Simulation summary

Within DFT (r2SCAN), C3Nb3Sb (space group P4/mmm, tetragonal) is found to have an E_f of -0.3 eV/atom.

molybdenum dioxide (MoO2) (space group P63/mmc, hexagonal) was studied in hybrid DFT (HSE06), where its theoretical E_gap equals 1.2 eV.

Within r²SCAN+U, CsO2Ti (space group I-42d, tetragonal) is found to have a net magnetization of 0.0 μ_B/atom.

In the lab, La2Te3 (I-43d) shows a cohesive energy of 4.76 eV per atom (heats of formation). In the lab, La2Te3 (Th3P4-defect structure, I-43d) shows a density of 6.6 g/cm³. Within r²SCAN+rVV10, lanthanum sesquitelluride (La2Te3) (space group I-42d, tetragonal) (spin polarization neglected) is found to have a calculated density of 6.50 g cm⁻³ and an E_coh per atom of 5.07 eV/atom.

CoNiY2 (space group I41md, tetragonal) was studied in DFT (r2SCAN), where its calculated density equals 5.93 g cm⁻³, its energy relative to competing phases equals 43 meV atom⁻¹, its E_coh per atom equals 4.61 eV/atom and its electronic DOS g(EF) equals 0.71 per eV per atom.

Within r²SCAN+rVV10, AlF6O6P3 (space group R-3, rhombohedral) (spin polarization neglected) is found to have a calculated density of 2.56 g cm⁻³ and an E_coh per atom of 5.13 eV/atom.

Sb2Se6V (space group P-31m, trigonal) was studied in r²SCAN+rVV10, where its calculated density equals 5.64 g cm⁻³, its E_coh per atom equals 3.42 eV/atom and its electronic DOS g(EF) equals 0.237 per eV per atom.

NO4Zr (space group C2/m, monoclinic) was studied in r²SCAN+rVV10, where its calculated density equals 3.32 g cm⁻³, its energy relative to competing phases equals 257 meV atom⁻¹ and its E_coh per atom equals 5.46 eV/atom.

Mn3Zn (space group P4/mmm, tetragonal) was studied in DFT (r2SCAN), where its largest site-resolved magnetic moment equals 3.79 μ_B, its magnetisation μ0M equals 0.76 T, its magnitude of the spin polarization at the Fermi level equals 2 % and its lowest energy among non-FM spin configurations, referenced to FM equals -168 meV per magnetic atom.

BFeW (space group Pnma, orthorhombic) was studied in DFT (r2SCAN), where its calculated density equals 13.28 g cm⁻³, its energy relative to competing phases equals 11 meV atom⁻¹, its E_coh per atom equals 6.58 eV/atom and its electronic DOS g(EF) equals 0.57 per eV per atom.

Within r²SCAN+rVV10, Ni2Sb2Se5 (space group P21/m, monoclinic) is found to have a largest site-resolved magnetic moment of 0.69 μ_B, a magnetisation μ0M of 0.00 T, a magnitude of the spin polarization at the Fermi level of 0.00 % and a lowest energy among non-FM spin configurations, referenced to FM of -12 meV per magnetic atom.

BiIr2O7 (space group Pbcn, orthorhombic) was studied in r²SCAN+rVV10, where its calculated density equals 9.67 g cm⁻³, its energy relative to competing phases equals 157 meV atom⁻¹, its E_coh per atom equals 4.58 eV/atom and its electronic DOS g(EF) equals 0.53 per eV per atom.

CrFSe3Zr (space group Pnma, orthorhombic) was studied in r²SCAN+rVV10, where its theoretical Eg (direct) equals 1.06 eV.

O4OsSb (space group P21/m, monoclinic) was studied in DFT (r2SCAN), where its bulk modulus K equals 123 GPa.

Fe2ScSi2Sm (space group P4/nmm, tetragonal) (spin polarization neglected) was studied in DFT (r2SCAN), where its volume per atom equals 17 Å^3/atom.

Within r²SCAN+rVV10, the (110) face of Bi2CdInRb (space group P21/m, monoclinic) is found to have a surface energy σ of 0.4 J/m^2.